Compound; Space group; Method; Density of states within about 0.4 eV of the Fermi level [states/eV per atom]
YZr₂N₃; I4/mmm; DFT-HSE06; 0.217